Computed values

With one-shot HSE06 on r2SCAN+rVV10 orbitals and geometries, we obtain for a free-standing (111) film of 5 cation layers cut from cubic P-43m HfO2 (at +3% biaxial strain, bare, held to its symmetry) (remark: this method missed its lab check; keeps its phase only while its symmetry is held; the k-mesh can miss a band edge) an IP (bulk VBM, P⁺ surface) of 8.15 eV and a bulk-based ionization potential (IP) of the negative polar face of 8.11 eV.

Calculations on a vacuum-separated ZrO2 (100) slab containing 6 cation planes and constructed from the non-centrosymmetric orthorhombic structure (space group Pca2_1) (polar direction c, 3 O → 2 N exchanges at a density of 1 per 26 Å² on each side) with one-shot HSE06 on r2SCAN+rVV10 orbitals and geometries (remark: not checked against measurements; the k-mesh can miss a band edge) yield a depth of the valence band maximum below the higher of the two surface vacuum levels of 6.76 eV, an E_vac − E_VBM at the surface with the lower E_vac of 6.72 eV, an electron affinity referenced to the higher of the slab's two vacuum levels of 2.75 eV, an EA (lower-vacuum-level face) of 2.71 eV and a calculated electronic band gap (counting any surface states) of 4.01 eV.

With r2SCAN+rVV10, we obtain for a freestanding (101)-oriented tetragonal HfO2 (P42/nmc) thin film with a thickness of 6 cation layers (indices referred to a 3.6 × 3.6 × 5.2 Å cell, clean surfaces, 2 Y substituting for Hf and 1 O vacancy per 45 Å² surface cell, dopants in the top cation layer) (remark: not checked against measurements; the doped film is only metastable; the k-mesh can miss a band edge) an IE (dopant-side face) of 6.96 eV, an ionization potential on the side away from the dopants of 7.07 eV, an electron affinity χ on the dopant side of 2.46 eV, an electron affinity E_ea of the film face away from the dopants of 2.58 eV and a calculated electronic band gap (counting any surface states) of 4.49 eV.

Calculations on a freestanding Hf0.5Zr0.5O2 membrane with (010) faces and 5 cation layers, derived from the centrosymmetric Pbcn polymorph (bare slab with cations ordered in alternating Hf and Zr planes, Miller indices for a 4.9 × 5.7 × 5.2 Å cell) with one-shot HSE06 on r2SCAN+rVV10 orbitals and geometries (remark: this method missed its lab check; the k-mesh can miss a band edge) yield an ionization energy from the bulk VBM at the surface with the higher vacuum level of 8.73 eV and a depth of the bulk valence band maximum below the lower of the two surface vacuum levels of 8.50 eV.

With r2SCAN+rVV10, we obtain for an unsupported (10-10) nanosheet of 6 cation layers taken from the wurtzite polymorph of AlN (P6_3mc) (bare slab subjected to a biaxial strain of +2%) (remark: not checked against measurements; the k-mesh can miss a band edge) an ionisation potential averaged over the two faces of 5.89 eV, an E_vac − E_CBM averaged over both faces of 2.36 eV and a calculated electronic band gap (counting any surface states) of 3.53 eV.

With r2SCAN+rVV10, we obtain for an unsupported (0001) nanosheet of 4 cation layers taken from the wurtzite polymorph of ZnO (P6_3mc) (bare, faces named by its polarization as cut) (remark: not checked against measurements; the film left that phase as it relaxed, and what it became depends on the search; the k-mesh can miss a band edge) an ionization potential of the positively poled surface of 5.30 eV, an ionization energy of the negative polar surface of 5.30 eV, an electron affinity χ of the positively poled surface of 3.66 eV, an electron affinity of the negative polar surface of 3.66 eV and a calculated electronic band gap (counting any surface states) of 1.64 eV.

With r2SCAN+rVV10, we obtain for a (-201)-cut slab of θ-Al2O3 (C2/m) with 2 cationic layers and vacuum on both sides (Miller indices referred to a 11.8 × 2.9 × 5.6 Å cell, clean surface) (remark: not checked against measurements; the film left that phase as it relaxed, and what it became depends on the search; the k-mesh can miss a band edge) a depth of the valence band maximum below the higher of the two surface vacuum levels of 8.51 eV, an E_vac − E_VBM at the surface with the lower E_vac of 6.86 eV, an electron affinity referenced to the higher of the slab's two vacuum levels of 4.05 eV, an EA (lower-vacuum-level face) of 2.41 eV and a calculated electronic band gap (counting any surface states) of 4.45 eV.

With r2SCAN+rVV10, we obtain for a free-standing (-111) slab of monoclinic (P21/c) Hf0.5Zr0.5O2 with 6 cation layers (Hf and Zr in alternate planes, bare, doped with 2 Gd for Hf and 1 O vacancy per 44 Å² cell, dopants in the outermost cation layer) (remark: not checked against measurements; the k-mesh can miss a band edge; 4f levels left out) an IE (dopant-side face) of 5.66 eV, an ionization potential on the side away from the dopants of 6.83 eV, an electron affinity χ on the dopant side of 1.77 eV, an electron affinity E_ea of the film face away from the dopants of 2.94 eV and a calculated electronic band gap (counting any surface states) of 3.89 eV.

Calculations on a freestanding (01-12)-oriented α-Ga2O3 (corundum structure, R-3c) film 6 cation layers thick (Miller indices referred to a 5.0 × 5.0 × 13.4 Å cell, clean surface) with one-shot HSE06 on r2SCAN+rVV10 orbitals and geometries (remark: not checked against measurements; the k-mesh can miss a band edge) yield an ionisation potential averaged over the two faces of 7.75 eV, an E_vac − E_CBM averaged over both faces of 3.80 eV and a calculated electronic band gap (counting any surface states) of 3.95 eV.

With one-shot HSE06 on r2SCAN+rVV10 orbitals and geometries, we obtain for a free-standing (110) film of 16 cation layers cut from zinc blende (F-43m) GaN (Miller indices referred to a 4.5 × 4.5 × 4.5 Å cell, clean surface) (remark: not checked against measurements; the k-mesh can miss a band edge) an ionisation potential averaged over the two faces of 6.55 eV, an E_vac − E_CBM averaged over both faces of 3.76 eV and a calculated electronic band gap (counting any surface states) of 2.79 eV.

Calculations on a free-standing (-111) slab of monoclinic (P21/c) Hf0.5Zr0.5O2 with 6 cation layers (Hf and Zr in alternate planes, bare, doped with 2 La for Hf and 1 O vacancy per 44 Å² cell, dopants in the second cation layer) with r2SCAN+rVV10 (remark: not checked against measurements; includes a move of the O vacancy to the surface; the k-mesh can miss a band edge) yield an IE (dopant-side face) of 6.77 eV, an ionization potential on the side away from the dopants of 6.82 eV, an electron affinity χ on the dopant side of 2.74 eV, an electron affinity E_ea of the film face away from the dopants of 2.79 eV and a calculated electronic band gap (counting any surface states) of 4.03 eV.

With one-shot HSE06 on r2SCAN+rVV10 orbitals and geometries, we obtain for the 5-cation-layer brookite TiO2(010) slab in vacuum (Miller indices referred to a 9.2 × 5.4 × 5.1 Å cell, clean surface) (remark: not checked against measurements; the k-mesh can miss a band edge) an ionisation potential averaged over the two faces of 8.32 eV.

Calculations on a free-standing (0001) film of 6 cation layers cut from hexagonal (P-3m1) La2O3 (Miller indices referred to a 3.9 × 3.9 × 6.1 Å cell, clean surface) with r2SCAN+rVV10 (remark: the same calculation in HSE06 missed its lab check; the k-mesh can miss a band edge) yield an ionisation energy from the bulk band edge (mean of both faces) of 5.66 eV.

With r2SCAN+rVV10, we obtain for a freestanding (101)-oriented tetragonal Hf0.5Zr0.5O2 (P42/nmc) thin film with a thickness of 6 cation layers (indexed on a 3.6 × 3.6 × 5.2 Å cell, Hf and Zr in alternate planes, bare, doped with 1 Ti for Hf per 45 Å² cell, dopants in the outermost cation layer) (remark: not checked against measurements; the doped film is only metastable; the k-mesh can miss a band edge) an IE (dopant-side face) of 6.92 eV, an ionization potential on the side away from the dopants of 7.15 eV, an electron affinity χ on the dopant side of 3.88 eV, an electron affinity E_ea of the film face away from the dopants of 4.11 eV and a calculated electronic band gap (counting any surface states) of 3.04 eV.